Formula	Space group	Functional	Remark	Magnetic moment per atom [μB/atom]
InTiS2	R-3m, no. 166	r2SCAN meta-GGA	-	0.00
Na2PbTeO6	R-3	HSE06 hybrid DFT	-	0.00
LaY2Si	P-3m1, no. 164	r2SCAN meta-GGA	the magnetic order is undecided	0.09
Zr3Sb	I-42m, no. 121	r²SCAN+rVV10	-	0.00
Cu2ZnTiS4	I-4, no. 82	r²SCAN+rVV10	-	0.00
rhombohedral germanium selenide	-	rev-vdW-DF2	-	0.00
AgScS2	P-421m, no. 113	r²SCAN+rVV10	-	0.00
SrMgHF3	Cmc21, no. 36	HSE06 hybrid DFT	-	0.00
Ga2SiAsSe2	P3m1, no. 156	r²SCAN+rVV10	-	0.00
RbMgHF2	Pmma, no. 51	r²SCAN+rVV10	-	0.00
MgPd2Al	Fm-3m	r2SCAN meta-GGA	-	0.00
ZnZrTe	P4/nmm, no. 129	r²SCAN+D4	the magnetic order is undecided	0.13
Zr7Sn	I4/mmm, no. 139	DFT-LDA	-	0.00
RbAl(SO3)(OH)2	Ama2	r2SCAN meta-GGA	-	0.00
Cs5GeP3	P-62m, no. 189	r²SCAN+rVV10	-	0.00
KNa2SbS4	I-42m, no. 121	r²SCAN+rVV10	-	0.00